Calculated properties

formula & space group & functional & result \\
\hline
PtTe & R$\bar{3}$m & DFT (r2SCAN) & √⟨v_F²⟩ 6.53 10⁵ m/s; average plasma frequency parallel to the layers calculated with r2SCAN 5.43 eV \\
LiRu$_2$Si & Fm$\bar{3}$m & DFT (r2SCAN) & √⟨v_F²⟩ 6.33 10⁵ m/s \\
W$_3$P & I$\bar{4}$2m & DFT (r2SCAN) & √⟨v_F²⟩ 2.81 10⁵ m/s \\
CsW$_4$S$_8$ & P$\bar{1}$ & r2SCAN+rVV10 & √⟨v_F²⟩ 4.45 10⁵ m/s; ω$_p$,min over all directions 0.14 eV; ρ × λ 93.4 10⁻¹⁶ Ω m²; maximum plasma frequency 2.64 eV; ratio of the highest to the intermediate plasma energy ħω_p 6.8 \\
W2Re2Al11 & P-1 & DFT (r2SCAN) & √⟨v_F²⟩ 4.08 10⁵ m/s \\
Ti5AlSb2 & I4/mcm & DFT (r2SCAN) & √⟨v_F²⟩ 2.36 10⁵ m/s \\
Ba4AlSi3 & C2/m & DFT (r2SCAN) & √⟨v_F²⟩ 2.53 10⁵ m/s \\
In13N3 & R3m & r2SCAN+rVV10 & √⟨v_F²⟩ 10.87 10⁵ m/s; ρ × λ 19.0 10⁻¹⁶ Ω m²; ρλ along the worst axis 98.3 10⁻¹⁶ Ω m²; maximum plasma frequency over all directions 6.64 eV; plasma frequency anisotropy (ω$_p$,max − ω$_p$,min) 4.58 eV \\
ScNi$_4$B & P6/mmm & DFT (r2SCAN) & √⟨v_F²⟩ 3.90 10⁵ m/s; ratio of the second-smallest to the smallest plasma frequency 1.0 \\
Ca3Hg2 & P4/mbm & DFT (r2SCAN) & √⟨v_F²⟩ 5.24 10⁵ m/s; ratio of the second-smallest to the smallest plasma frequency 1.0 \\
W$_2$Tc$_2$Al$_{11}$ & P$\bar{1}$ & DFT (r2SCAN) & √⟨v_F²⟩ 3.97 10⁵ m/s \\
KPd$_3$B & P6/mmm & DFT (r2SCAN) & √⟨v_F²⟩ 7.36 10⁵ m/s; ratio of the second-smallest to the smallest plasma frequency 1.0 \\
TaMoSe4 & P-6m2 & DFT (r2SCAN) & √⟨v_F²⟩ 2.58 10⁵ m/s; r2SCAN plasma frequency spread Δω$_p$ (max − min) 1.80 eV \\
YRuSi & Pnma & DFT (r2SCAN) & √⟨v_F²⟩ 2.77 10⁵ m/s \\
MnRuP & P-62m & DFT (r2SCAN) & √⟨v_F²⟩ 4.19 10⁵ m/s \\
Fe$_3$Ru$_4$Ge & Im$\bar{3}$m & DFT (r2SCAN) & √⟨v_F²⟩ 3.21 10⁵ m/s \\
FeNiPtGe & Pmmm & DFT (r2SCAN) & √⟨v_F²⟩ 2.35 10⁵ m/s \\
Sr$_5$Ge$_3$ & I4/mcm & DFT (r2SCAN) & √⟨v_F²⟩ 2.44 10⁵ m/s; ratio of the second-smallest to the smallest plasma frequency 2.2 \\
FeCoAs & P$\bar{6}$2m & DFT (r2SCAN) & √⟨v_F²⟩ 1.54 10⁵ m/s; majority-spin plasma frequency squared minus minority-spin plasma frequency squared 0.0 eV² \\
Ti$_2$Nb$_3$S$_2$ & I4/mmm & DFT (r2SCAN) & √⟨v_F²⟩ 4.60 10⁵ m/s; maximum-to-minimum plasma frequency ratio 5.05 \\
Cs3K4I & R-3m & DFT (r2SCAN) & √⟨v_F²⟩ 5.51 10⁵ m/s; ratio of the second-smallest to the smallest plasma frequency 3.7 \\
Ni$_2$BeGa & Fm$\bar{3}$m & DFT (r2SCAN) & √⟨v_F²⟩ 6.35 10⁵ m/s \\
CaCu$_4$Be & P$\bar{6}$m2 & DFT (r2SCAN) & √⟨v_F²⟩ 7.86 10⁵ m/s \\
ThB$_{12}$ (thorium dodecaboride) & Fm$\bar{3}$m & DFT (r2SCAN) & √⟨v_F²⟩ 9.80 10⁵ m/s \\
CsNaCo$_4$As$_4$ & P4/mmm & DFT (r2SCAN) & √⟨v_F²⟩ 4.50 10⁵ m/s; ratio of the second-smallest to the smallest plasma frequency 2.9 \\
Li7F & R-3m & r2SCAN+rVV10 & √⟨v_F²⟩ 7.78 10⁵ m/s; ω$_p$,min over all directions 0.24 eV; maximum plasma frequency over all directions 6.65 eV; plasma frequency anisotropy (ω$_p$,max − ω$_p$,min) 6.41 eV \\
Ba$_3$Sr$_2$Ge$_3$ & Fmm2 & DFT (r2SCAN) & √⟨v_F²⟩ 2.94 10⁵ m/s \\
Nb5Pt3 & Pmn21 & DFT (r2SCAN) & √⟨v_F²⟩ 1.90 10⁵ m/s \\
Zr$_3$Se$_4$ & P6$_3$/m & DFT (r2SCAN) & √⟨v_F²⟩ 3.74 10⁵ m/s; maximum-to-minimum plasma frequency ratio 1.17 \\
RbGa$_3$Ge$_3$Te$_2$ & Amm2 & DFT (r2SCAN) & √⟨v_F²⟩ 5.48 10⁵ m/s; ratio of the second-smallest to the smallest plasma frequency 3.2 \\
antiperovskite La3InN & Pm-3m & DFT (r2SCAN) & √⟨v_F²⟩ 4.75 10⁵ m/s \\
MnNiCuGe$_2$ & Pmma & DFT (r2SCAN) & √⟨v_F²⟩ 5.82 10⁵ m/s \\